{"formula": "NiRu3Al4", "sg": "#47", "xc": "r2SCAN meta-GGA", "rigidity modulus [GPa]": 121, "Young's modulus E [GPa]": 304, "transverse contraction ratio": 0.26, "ρ_calc [g/cm^3]": 7.55, "bulk modulus of elasticity [GPa]": 209, "universal anisotropy index A^U": 0.07}
{"formula": "Nb2Fe3Ga", "sg": "#194", "xc": "r2SCAN meta-GGA", "rigidity modulus [GPa]": 86.7, "Young's modulus E [GPa]": 221, "transverse contraction ratio": 0.28, "ρ_calc [g/cm^3]": 8.43, "bulk modulus of elasticity [GPa]": 164, "universal anisotropy index A^U": 0.66}
{"formula": "Y4Ru2Au", "sg": "#166", "xc": "r2SCAN meta-GGA", "rigidity modulus [GPa]": 31.1, "Young's modulus E [GPa]": 83.6, "transverse contraction ratio": 0.35, "ρ_calc [g/cm^3]": 7.79, "bulk modulus of elasticity [GPa]": 90.1, "universal anisotropy index A^U": 1.1}
{"formula": "C15H14BrNO4", "sg": "#1", "xc": "r2SCAN+rVV10", "rigidity modulus [GPa]": 6.7, "Young's modulus E [GPa]": 17.1, "transverse contraction ratio": 0.28, "ρ_calc [g/cm^3]": 1.78, "bulk modulus of elasticity [GPa]": 12.5, "universal anisotropy index A^U": 1.9}
{"formula": "SrMg2In2", "sg": "#139", "xc": "r2SCAN meta-GGA", "rigidity modulus [GPa]": 16.2, "Young's modulus E [GPa]": 42.6, "transverse contraction ratio": 0.32, "ρ_calc [g/cm^3]": 4.32, "bulk modulus of elasticity [GPa]": 38.3, "universal anisotropy index A^U": 2.1}
{"formula": "Sc2FeSnC", "sg": "#123", "xc": "r2SCAN meta-GGA", "rigidity modulus [GPa]": 72.1, "Young's modulus E [GPa]": 178, "transverse contraction ratio": 0.23, "ρ_calc [g/cm^3]": 5.56, "bulk modulus of elasticity [GPa]": 111, "universal anisotropy index A^U": 0.17}
{"formula": "Ag5Zn7", "sg": "#12", "xc": "r2SCAN meta-GGA", "rigidity modulus [GPa]": 26.5, "Young's modulus E [GPa]": 73.2, "transverse contraction ratio": 0.38, "ρ_calc [g/cm^3]": 8.96, "bulk modulus of elasticity [GPa]": 101, "universal anisotropy index A^U": 0.98}
{"formula": "Ca2ScZn3", "sg": "#65", "xc": "r2SCAN meta-GGA", "rigidity modulus [GPa]": 30.4, "Young's modulus E [GPa]": 75.3, "transverse contraction ratio": 0.24, "ρ_calc [g/cm^3]": 4.02, "bulk modulus of elasticity [GPa]": 47.6, "universal anisotropy index A^U": 0.85}
{"formula": "V2O3F2", "sg": "#2", "xc": "r2SCAN+U", "rigidity modulus [GPa]": 56.8, "Young's modulus E [GPa]": 137, "transverse contraction ratio": 0.20, "ρ_calc [g/cm^3]": 4.16, "bulk modulus of elasticity [GPa]": 62.6, "universal anisotropy index A^U": 1.6}
{"formula": "Mg2CoNb2O8", "sg": "C2/c", "xc": "r2SCAN+U", "rigidity modulus [GPa]": 67.6, "Young's modulus E [GPa]": 177, "transverse contraction ratio": 0.31, "ρ_calc [g/cm^3]": 4.86, "bulk modulus of elasticity [GPa]": 151, "universal anisotropy index A^U": 0.22}
{"formula": "Sr2Ca2BiSbO", "sg": "I4mm", "xc": "r2SCAN+rVV10", "rigidity modulus [GPa]": 34.6, "Young's modulus E [GPa]": 84.0, "transverse contraction ratio": 0.21, "ρ_calc [g/cm^3]": 5.13, "bulk modulus of elasticity [GPa]": 48.7, "universal anisotropy index A^U": 0.28}
{"formula": "SrMn2CrF8", "sg": "#65", "xc": "r2SCAN+U", "rigidity modulus [GPa]": 20.6, "Young's modulus E [GPa]": 56.6, "transverse contraction ratio": 0.37, "ρ_calc [g/cm^3]": 3.78, "bulk modulus of elasticity [GPa]": 71.1, "universal anisotropy index A^U": 7.1}
{"formula": "Ba3Hf2Se7", "sg": "#139", "xc": "r2SCAN+rVV10", "rigidity modulus [GPa]": 29.2, "Young's modulus E [GPa]": 75.1, "transverse contraction ratio": 0.29, "ρ_calc [g/cm^3]": 6.18, "bulk modulus of elasticity [GPa]": 58.5, "universal anisotropy index A^U": 0.57}
{"formula": "RhSe", "sg": "R3m", "xc": "r2SCAN meta-GGA", "rigidity modulus [GPa]": 52.2, "Young's modulus E [GPa]": 138, "transverse contraction ratio": 0.32, "ρ_calc [g/cm^3]": 8.43, "bulk modulus of elasticity [GPa]": 126, "universal anisotropy index A^U": 0.32}
{"formula": "Y3Pt2AuZn3", "sg": "#189", "xc": "r2SCAN meta-GGA", "rigidity modulus [GPa]": 34.2, "Young's modulus E [GPa]": 92.7, "transverse contraction ratio": 0.35, "ρ_calc [g/cm^3]": 9.79, "bulk modulus of elasticity [GPa]": 106, "universal anisotropy index A^U": 0.27}
{"formula": "CaAgZnGa2", "sg": "#119", "xc": "r2SCAN meta-GGA", "rigidity modulus [GPa]": 26.4, "Young's modulus E [GPa]": 70.0, "transverse contraction ratio": 0.33, "ρ_calc [g/cm^3]": 5.95, "bulk modulus of elasticity [GPa]": 66.4, "universal anisotropy index A^U": 0.23}